Simulation summary

r²SCAN + Landauer transport gives the asymmetric 21.8° grain boundary (1 -5 3)/(1 -17 5) (Σ21) in fcc Rh (remark: this method missed its lab check) a specific resistance of 0.338 fΩ m², a mean electron reflection probability (incident from the (1 -5 3) grain) of 44.0 %, a mean electron reflection probability (incident from the (1 -17 5) grain) of 44.6 % and a Landauer conductance per area of 1.310 ×10¹⁵ S/m².
r²SCAN + Landauer transport predicts that the asymmetric 48.2° grain boundary (5 -7 1)/(-1 -1 1) (Σ15) in fcc Al (remark: this method missed its lab check) has a specific resistance of 0.354 fΩ m², a mean electron reflection probability (incident from the (5 -7 1) grain) of 32.4 %, a mean electron reflection probability (incident from the (-1 -1 1) grain) of 33.4 % and a Landauer conductance per area of 0.9284 ×10¹⁵ S/m².
LAK + Landauer transport gives the Σ7 (321)[-111] symmetric tilt grain boundary in CsCl-type NiAl (remark: the same calculation in r2SCAN missed its lab check on pure metals' clean boundaries) a specific resistance of 0.793 fΩ m², a mean electron reflection probability of 45.2 % and a Landauer conductance per area of 0.5703 ×10¹⁵ S/m².
r²SCAN + Landauer transport gives the Σ57 (871)[-111] symmetric tilt grain boundary in fcc Cu (remark: this method missed its lab check; a lower structure may exist; may depend on the cell's size) a specific resistance of 0.0641 fΩ m², a mean electron reflection probability of 6.97 % and a Landauer conductance per area of 1.088 ×10¹⁵ S/m².
PBEsol + Landauer transport gives the hcp Ru(0001) / B20 RhSi(001) junction (listed from the bottom up, matched at 14:4 surface cells, strained by up to 0.5%, each crystal's close-packed rows turned from the last one's by 9°) (remark: the same calculation in r2SCAN missed its lab check on sharp joins of pure metals; an idealized interface; may not be converged; sensitive to the cell, as the crystal has few channels) a specific resistance of 22.3 fΩ m², a mean electron reflection probability (incident from the lower Ru) of 97.9 %, a mean electron reflection probability (incident from the upper RhSi) of 63.3 % and a Landauer conductance per area of 0.03614 ×10¹⁵ S/m².
PBEsol + Landauer transport gives Cu substituting for Al at the asymmetric 31° grain boundary (-5 -3 4)/(-3 2 1) in θ-CuAl2 (lowest arrangement found, 7.25 antisite atoms per nm²) (remark: the same calculation in r2SCAN missed its lab check on pure metals' clean boundaries; may depend on the cell's size) a specific resistance of 1.24 fΩ m², a mean electron reflection probability (incident from the (-5 -3 4) grain) of 55.6 %, a mean electron reflection probability (incident from the (-3 2 1) grain) of 54.2 % and a Landauer conductance per area of 0.4414 ×10¹⁵ S/m².
LAK + Landauer transport predicts that the (11-21)[1-100] symmetric tilt grain boundary of hcp Hf (remark: the same calculation in r2SCAN missed its lab check) has a specific resistance of 1.81 fΩ m², a mean electron reflection probability of 48.0 % and a Landauer conductance per area of 0.2646 ×10¹⁵ S/m².
r²SCAN + Landauer transport predicts that the (31-44) TB in MoP (WC structure) (remark: this method missed its lab check on pure metals' clean boundaries) has a specific resistance of 1.81 fΩ m², a mean electron reflection probability of 55.6 % and a Landauer conductance per area of 0.3069 ×10¹⁵ S/m².
PBEsol + Landauer transport predicts that the Σ7 (321)[-111] symmetric tilt grain boundary in CsCl-type RuAl (remark: the same calculation in r2SCAN missed its lab check on pure metals' clean boundaries) has a specific resistance of 1.07 fΩ m², a mean electron reflection probability of 59.4 % and a Landauer conductance per area of 0.5563 ×10¹⁵ S/m².
PBEsol + Landauer transport predicts that the face-centred cubic Ir(111) contact with a 11-atomic-layer rocksalt-structure TaN(111) interlayer, Ta-terminated (listed from the bottom up, matched at 4:3:4 surface cells, strained by up to 0.7%, each crystal's close-packed rows turned from the last one's by 30° then 30°, the two leads twinned) (remark: the same calculation in r2SCAN missed its lab check on sharp joins of pure metals; an idealized interface) has a specific resistance of 1.65 fΩ m², a mean electron reflection probability of 75.8 % and a Landauer conductance per area of 0.4606 ×10¹⁵ S/m².
PBEsol with spin–orbit coupling + Landauer transport predicts that the Σ9 (221)[1-10] symmetric tilt grain boundary in CsCl-type IrAl (remark: the same calculation in r2SCAN missed its lab check on pure metals' clean boundaries; may not be converged) has a specific resistance of 5.96 fΩ m², a mean electron reflection probability of 64.6 % and a Landauer conductance per area of 0.1084 ×10¹⁵ S/m².
r²SCAN + Landauer transport gives an interlayer of boron (8.1 atoms/nm²) sandwiched between two (111) surfaces of L1_2-ordered Al3Sc (listed from the bottom up, close-packed rows parallel, the two leads aligned) (remark: this method missed its lab check on sharp joins of pure metals; an idealized interface; a lower structure may exist) a specific resistance of 1.72 fΩ m², a mean electron reflection probability of 48.1 % and a Landauer conductance per area of 0.2799 ×10¹⁵ S/m².